First-principles data

Crystal & Symmetry & Case & Theory & Result \\
\hline
trigonal Al$_5$GaSbAs$_5$ & P3m1 & - & SevenNet-l3i5 (machine-learned potential) & Voigt–Reuss–Hill shear modulus 28.31 GPa; Hill-averaged Young's modulus 73.28 GPa; C11 98.58 GPa; C12 41.27 GPa; C13 36.13 GPa; C33 110.7 GPa \\
rhombohedral Sb$_2$S$_2$Te & R$\bar{3}$m & +1.5% biaxial strain in the (0001) plane & HSE06+D3(BJ) & theoretical bandgap 1.06 eV \\